- tetragonal AgInCl₄ (I-4), at 1.5 GPa: PET-MAD-S 1.6+D3(BJ) (machine-learned potential) lowest optical phonon at the zone centre (negative if imaginary) 39.00 cm⁻¹